First-principles data

Sc6GeAs2S3 (space group C2/m) by r2SCAN -> interband ε2 (0.5 eV) 2.6, interband ε2 (0.75 eV) 3.1, interband ε2 (1 eV) 4.3, interband ε2 (1.25 eV) 5.6, interband ε2 (1.5 eV) 6.7, interband ε2 (2 eV) 9.7
Cs1 Cu2 I4 Tl1 (space group I222) by r2SCAN+rVV10 -> hole mass (along b) 4.7 m_e, hole mass (along a) 8.8 m_e, hole mass (along c) 9.8 m_e
Sr3NiTa2O9 (space group P-3m1) by r2SCAN+U -> computed band gap 3.7 eV
C16H11OCl (space group P1) by r2SCAN+rVV10 shifted to the HSE06 gap -> refractive index at 589 nm (at 28° from a) 1.58, refractive index at 589 nm (at 33° from b) 2.03, refractive index at 589 nm (at 34° from c) 2.54